Computed values

At the r2SCAN+rVV10 level, MnSc$_2$HfSe$_6$ in P6$_3$/mcm, hexagonal shows a formation energy per atom of -1.5 eV atom⁻¹.